[DFT (r2SCAN)] tetragonal CaCrRhP2 (space group I-4m2) (remark: metallic, and in good metals electrons carry most of the heat): K/G = 1.45, longitudinal speed of sound = 6.31 km/s, S-wave velocity V_S = 3.78 km/s, Debye sound velocity v_D = 4.18 km/s, Debye temp. = 495 K, amorphous limit of the lattice thermal conductivity = 1.2 W/m-K